Calculated properties

Compound & Case & Theory & Remark & Result \\
\hline
thermal ALD of CoAl on Al/Co-terminated CoAl(110) from CoCp2, then AlH3(N(CH3)3) & doses: 10 Pa for 2 s then 100 Pa for 10 s, with 5 s purges & a mean-field microkinetic model on r²SCAN+rVV10//rev-vdW-DF2 (worse than guessing on published processes) & this model missed its lab check; the model has no sink for the precursor's carbon, so any that stays limits growth; the slab's lower magnetic state isn't used; the cycles deposit an excess of the co-reactant's metal, with solid AlN favoured; the co-reactant alone keeps depositing its own metal & net Al GPC at 100 °C 46000 atoms/nm²; net Co GPC at 100 °C 0.00 atoms/nm²; net Al GPC at 200 °C 4.3e+06 atoms/nm²; net Co GPC at 200 °C 0.013 atoms/nm²; net Al GPC at 300 °C 17000 atoms/nm²; net Co GPC at 300 °C 0.00 atoms/nm² \\
thermal ALD of Al3Ti on Al-terminated Al3Ti(110) from Ti(C6H6)2, then AlH3(N(CH3)3) & doses: 10 Pa for 2 s then 100 Pa for 10 s, with 5 s purges & a mean-field microkinetic model on RPBE//rev-vdW-DF2 (worse than guessing on published processes) & this model missed its lab check; the model has no sink for the precursor's carbon, so any that stays limits growth; the cycles deposit an excess of the co-reactant's metal; the co-reactant alone keeps depositing its own metal & net Al GPC at 400 °C 720000 atoms/nm²; net Ti GPC at 400 °C 0.00 atoms/nm² \\
thermal ALD of NiAl on Al/Ni-terminated NiAl(110) from Ni(EtCp)2, then AlH3(N(CH3)3) & doses: 10 Pa for 2 s then 100 Pa for 10 s, with 5 s purges & a mean-field microkinetic model on rev-vdW-DF2 (worse than guessing on published processes) & this model missed its lab check; growth from the precursor alone may be false; the model has no sink for the precursor's carbon, so any that stays limits growth; the cycles deposit an excess of the co-reactant's metal, off the film's composition; the amount may depend on the film's assumed reach; the co-reactant alone keeps depositing its own metal; the precursor alone deposits more if its residues can form a compound & net Al GPC at 400 °C 1.1e+07 atoms/nm²; net Ni GPC at 400 °C 25 atoms/nm² \\
thermal ALD of Al3Ta on Al-terminated Al3Ta(110) from TaI5, then Al(CH3)3, then H2 & doses: 10 Pa for 2 s then 100 Pa for 10 s then 100 Pa for 10 s, with 5 s purges & a mean-field microkinetic model on RPBE//rev-vdW-DF2 (worse than guessing on published processes) & this model missed its lab check; growth from the precursor alone may be false; saturation is unsure, as dense layers rebuild the surface; growth, off the film's composition; the amount may depend on the film's assumed reach; the co-reactant alone keeps depositing its own metal & net Al GPC at 300 °C 0.15 atoms/nm²; net Ta GPC at 300 °C 0.73 atoms/nm²; net Al GPC at 400 °C 2.3 atoms/nm²; net Ta GPC at 400 °C 4.0 atoms/nm² \\
thermal ALD of TiAl on Al-terminated γ-TiAl(110) using sequential pulses of TiCl4, AlI3 and H2 & doses: 10 Pa for 2 s then 100 Pa for 10 s then 100 Pa for 10 s, with 5 s purges & a mean-field microkinetic model on rev-vdW-DF2 (worse than guessing on published processes) & this model missed its lab check; saturation is unsure, as dense layers rebuild the surface; no growth of TiAl; that may be false, as this functional puts deposition too far uphill; the outcome rests on a by-product's vapour pressure, which is very unsure & net Al GPC at 200 °C -0.032 atoms/nm²; net Ti GPC at 200 °C -0.032 atoms/nm² \\
thermal ALD of RhAl on Al/Rh-terminated RhAl(110) from Rh(acac)(CO)2, then AlH(CH3)2 & doses: 10 Pa for 2 s then 100 Pa for 10 s, with 5 s purges, acac: acetylacetonate & a mean-field microkinetic model on optB88-vdW//rev-vdW-DF2 (worse than guessing on published processes) & this model missed its lab check; the model has no sink for the precursor's carbon, so any that stays limits growth; saturation is unsure, as dense layers rebuild the surface; no growth of RhAl, with solid C favoured; that may be false, as this functional puts deposition too far uphill & net Al GPC at 100 °C 0.00 atoms/nm²; net Rh GPC at 100 °C 0.00 atoms/nm² \\
thermal ALD of RuAl on Al-terminated RuAl(100) using RuF5, Al(CH3)2Cl and H2 in sequence & doses: 10 Pa for 2 s then 100 Pa for 10 s then 100 Pa for 10 s, with 5 s purges & a mean-field microkinetic model on rev-vdW-DF2 (worse than guessing on published processes) & this model missed its lab check; saturation is unsure, as dense layers rebuild the surface; by-products leave only because the model's crowding weakens their binding; self-limited growth, off the film's composition, with solid C favoured; the amount may depend on the film's assumed reach; the outcome rests on a by-product's vapour pressure, which is very unsure & net Al GPC at 400 °C 2.8 atoms/nm²; net Ru GPC at 400 °C 1.2 atoms/nm² \\
thermal ALD of Al3Sc on Al/Sc-terminated Al3Sc(111) from Sc(Me-amd)Cp2, then Al(CH3)2Cl, then H2 & doses: 10 Pa for 2 s then 100 Pa for 10 s then 100 Pa for 10 s, with 5 s purges, Me-amd: N,N'-dimethylacetamidinate & a mean-field microkinetic model on RPBE//rev-vdW-DF2 (worse than guessing on published processes) & this model missed its lab check; the model has no sink for the precursor's carbon, so any that stays limits growth; saturation is unsure, as dense layers rebuild the surface; no growth of Al3Sc, with solid C favoured; that may be false, as this functional puts deposition too far uphill; not yet steady & net Al GPC at 100 °C -0.065 atoms/nm²; net Sc GPC at 100 °C -0.021 atoms/nm² \\